Simulation summary

rhombohedral IrPd (space group R-3m) was studied in HSE06, where its calculated E_gap equals 0.0 eV. monoclinic LaAlTe2 (space group Pm) (under uniaxial strain of -2.4% in the [001] direction) was studied in SCAN0, where its calculated E_gap equals 1.5 eV. tetragonal LaAu4 (space group I4/mmm) was studied in PBEsol, where its calculated E_gap equals 0.0 eV. cubic Cs2RbRhCl6 (space group Fm-3m) was studied in GLLB-SC, where its calculated E_gap equals 3.4 eV. Within HSE06, Ga2AlN2As (space group Cm) (remark: doubtful) is found to have a calculated E_gap of 0.3 eV. AlSCl (space group P21/m) was studied in TASK, where its calculated E_gap equals 5.6 eV. Cu2TlBSe4 (space group I-4) was studied in HSE06, where its calculated E_gap equals 1.0 eV. trigonal ordered Cd0.25Zn0.75S0.25Se0.75 (space group P3m1) was studied in PBEsol, where its calculated E_gap equals 0.8 eV. Within HSE06+D3(BJ), monoclinic PtSnS4 (space group C2/m) is found to have a calculated E_gap of 1.8 eV. AlN (space group Fm-3m) was studied in PBEsol, where its calculated E_gap equals 4.4 eV. When AlN (hexagonal) is measured, the band gap is 6.2 eV (300 K, direct). Within HSE06, rhombohedral ordered In0.6Al0.4As0.2Sb0.8 (space group R3m) (under biaxial strain of -0.5% in the (0001) plane) is found to have a calculated E_gap of 0.3 eV. rhombohedral CaB2HfO6 (space group R-3c) (under biaxial strain of -2.4% in the (0001) plane) was studied in HSE06, where its calculated E_gap equals 6.9 eV. orthorhombic trilead tetraoxide (space group Pbam) was studied in LAK, where its calculated E_gap equals 1.5 eV. When Pb3O4 (red lead, P42/mbc) is measured, the band gap is 2.25 eV. monoclinic Sr2CaB2O6 (space group C2/m) was studied in WC, where its calculated E_gap equals 3.9 eV. Within HSE06, orthorhombic platinum digermanide (space group Pnnm) (under biaxial strain of +2% in the (001) plane) is found to have a calculated E_gap of 0.0 eV. Measurements on unstrained PtGe2 (Pnnm) find a band gap of 0 eV (metallic, no gap). Within LDA, triclinic Bi3AsO4F4 (space group P1) is found to have a calculated E_gap of 3.2 eV.